Crystal; System; Method; Remark; Quadrupole coupling C_Q of ⁶⁷Zn [MHz]
a-Ga-Zn-O (cation ratio Ga:Zn = 2:1); "Zn atom (bonded to 4 O; 3.98 Å from the defect) at interstitial H (charge -1; as a hydroxyl; nearest metals Ga at 2.4 Å, Ga at 2.5 Å, Ga at 2.6 Å, Ga at 2.8 Å and Zn at 3.0 Å)"; LAK on r2SCAN geometries; "such values missed their lab check; a learned potential made the glass; metals trap two of the electrons; includes a lasting rearrangement of the glass"; -26.1